DFT results

Crystal & Space group & System & Functional & Remark & Result \\
\hline
zinc-blende Si$_{0.5}$Ge$_{0.5}$ & - & silicon-site boron complexed with a vacant germanium site ($\mathrm{B_{Si}}$–$\mathrm{Va_{Ge}}$), atomically ordered alloy, net magnetization 1 μB/cell (q = 0), 0 μB/cell (q = -1) & r²SCAN & the same atoms are lower as another defect; the spin is unsure; from an extrapolated curve; such barriers missed their lab check, and real ones can be far lower & classical activation energy for electron capture at charge 0, from the CC diagram 1.48 eV; Marcus barrier for conduction-band electron capture by the 0 charge state 0.09 eV; classical hole capture barrier at charge -1 from the configuration coordinate diagram 0.05 eV; Marcus hole-capture barrier, q = -1 0.00 eV \\
bixbyite In2O3 & Ia-3 & Ni on In's site, charge 0, spin 1/2, on the In site with 6 O at a mean 2.18 Å, about Ci symmetry, nucleus: O with 1 Ni at 1.96 Å and 3 In at 2.20 to 2.27 Å, 1.96 Å from the atom with the most spin, mean of 2 alike & PBEsol on HSE06 geometries & - & isotropic hyperfine parameter a for ¹⁷O -6.95 MHz; ¹⁷O anisotropic hfi parameter (A∥ − a)/2 -1.10 MHz; eQV_zz/h at the ¹⁷O nucleus -4.48 MHz; spin density integrated over the atom's Voronoi cell 0.000 electrons \\
an isolated pair of neutral Sc and Co atoms & - & lowest electronic state found, the interaction energy over the bare nuclei's repulsion & scalar-relativistic r2SCAN & not checked against measurements & Coulomb screening function at an internuclear distance of 0.5 Å 0.0640; Coulomb screening function at an internuclear distance of 0.6 Å 0.0393; Coulomb screening function at an internuclear distance of 0.7 Å 0.0243 \\
atomic F adsorbed on fluorinated α-Al2O3(0001), with 15.3 bridging F per nm² & - & surface coverage 0.73 /nm² & rev-vdW-DF2//r2SCAN+rVV10 & not checked against measurements; the gap nearly closes, so it's sensitive to the cell and method; a bond of the surface opens & E$_{ad}$ (negative values indicate attraction to the surface) -1.51 eV; E$_{ads}$ (vs. ½ F$_{2}$) -0.33 eV \\
Si & Fd-3m & under a constant hydrostatic pressure of 4 GPa, in shear on (111) along [11-2], other stresses relaxed, stress and strain counted from the hydrostatic state & RPBE & - & τ$_{true}$(γ = 1.4%) 0.76 GPa; τ$_{true}$(γ = 3.5%) 1.85 GPa; τ$_{true}$(γ = 7%) 3.49 GPa; τ$_{true}$(γ = 10.5%) 4.81 GPa; τ$_{true}$(γ = 14%) 5.75 GPa; τ$_{true}$(γ = 17.5%) 6.42 GPa \\
monoclinic ZnGaInO$_{4}$ & P2/m & zinc-on-gallium antisite complexed with a zinc-on-gallium antisite ($\mathrm{Zn_{Ga}}$–$\mathrm{Zn_{Ga}}$), Ga and Zn ordered in rows, charge +1, spin 3/2, about Cs symmetry, nucleus: Zn with 5 O at 1.96 to 2.07 Å, part of the defect, 2.0 Å from the atom with the most spin & HSE & the isotropic part lacks core polarization & smallest-magnitude principal value of the ⁶⁷Zn hyperfine tensor -12.4 MHz; ⁶⁷Zn principal hyperfine coupling constant (intermediate in magnitude) -12.9 MHz; zinc-67 hyperfine interaction along the principal axis of strongest coupling -13.3 MHz \\
amorphous In-Ga-Zn-O (In:Ga:Zn = 2:1:1) & - & O atom (bonded to 4 In; 3.76 Å from the defect) at interstitial H (charge +1; as a hydroxyl; nearest metals Zn at 2.5 Å, In at 2.7 Å, In at 2.8 Å, In at 3.2 Å and In at 3.2 Å) & HSE06 on r2SCAN geometries & such values missed their lab check; a learned potential made the glass & ¹⁷O quadrupolar coupling constant C_Q 3.79 MHz \\
otherwise hydrogen-terminated Ge(110) surface & - & reaction SiH3Cl(g) → SiH3* + Cl* (dissociative adsorption) at two bonded surface atoms (bare Ge and bare Ge), 1.36 nm² supercell & r2SCAN+rVV10 & - & transition-state interatomic distance of the Si–Ge bond made in the reaction 2.80 angstrom; transition-state interatomic distance of the Cl–Ge bond made in the reaction 2.44 angstrom; TS bond length of the Si–Cl bond that is cleaved 2.33 angstrom; ν$_{i}$(TS), lower bound 193 cm^-1 \\
non-crystalline In-Zn oxide of metal composition In:Zn = 2:1 & - & In atom (bonded to 4 O; 3.27 Å from the defect) at an O vacancy (charge +2; the missing O was bonded to 3 In; nearest metals In at 2.2 Å, In at 2.4 Å, In at 2.6 Å, In at 3.2 Å and Zn at 3.3 Å) & HSE06 on r2SCAN geometries & such values missed their lab check, which had only other elements; a learned potential made the glass & C_Q (e²qQ/h) of ¹¹⁵In -250 MHz \\
ZB GaAs & - & arsenic-site fluorine ($\mathrm{F_{As}}$), charge 0, atom: Ga with 1 F at 2.02 Å and 3 As at 2.41 to 2.49 Å, 2.0 Å from the defect & r²SCAN & - & ground-state partial charge on gallium from Bader analysis 0.87 e; shift in the QTAIM atomic charge of Ga from its value in the defect-free crystal 0.20 e \\
O out-diffusion at the Ni/Si-terminated NiSi(111) surface & - & axes b < a < c, 1.3 O atoms/nm², from its most stable site up to 2.15 Å deep to that on the surface & r2SCAN+rVV10 + harmonic transition-state theory on rescaled rev-vdW-DF2 geometries and vibrations & not checked against measurements; a host atom moved far off its site; metastable, as a structure with a displaced host atom lies over 1 eV lower; rough, as the saddle is mainly a motion of other atoms; the saddle leads to a state with a displaced host atom & rate constant at 200 °C expressed as log₁₀(k/s⁻¹) 10.9; rate constant at 300 °C expressed as log₁₀(k/s⁻¹) 11.3; rate constant at 400 °C expressed as log₁₀(k/s⁻¹) 11.6 \\
gas-phase dissociation SnH3(OMe) → SnH2(OMe) + H & - & - & ωB97M-V//ωB97X-D3(BJ) & not checked against measurements & ΔE$_{diss}$(0 K) 3.13 eV \\
gas-phase dissociation Cl2 → Cl + Cl & - & parent molecule: chlorine & CCSD(T)//ωB97X-D3(BJ) & not checked against measurements & ΔE$_{diss}$(0 K) 2.36 eV \\
Janus 2H MoSSe monolayer (no substrate) with substitutional Cl_S & - & - & HSE & - & charge state with the lowest formation energy at midgap E$_{F}$ 1 e; stable charge state, max. 1 e; lowest accessible stable charge state q 0.00 e \\
Nb$_{2}$O$_{5}$ in the amorphous state & - & one He atom, lowest-energy solute site in one amorphous cell, centred 2.95 Å from the nearest atom of the solute-free host, minimum solute–host separation r(He–O) = 2.95 Å & rev-vdW-DF2 on r2SCAN+rVV10 geometries & not checked against measurements; a learned potential made the glass & incorporation energy relative to the isolated gas species (negative if bound) -0.05 eV \\
clean TiN(100) surface & - & reaction Ru(EtCp)2 → C14H17Ru* + H* (by C-H scission, on the surface's metal atoms; Ru(EtCp)2 = bis(ethylcyclopentadienyl)ruthenium) at a full inhibitor layer of hexafluoroacetylacetone (enol) (bound by Hhfac → C5HO2F6* + ½ H2; 2.8 per nm²), surface cell area 1.78 nm² & r2SCAN+rVV10 & not checked against measurements; from a constrained structure, not a true saddle; its electronic state is in doubt & transition-state energy relative to the separated reactants 2.44 eV; E$_{a}$ from the adsorbed state 3.08 eV; change in transition-state energy on inhibition, inhibited minus uninhibited, most favourable site on each surface 2.11 eV \\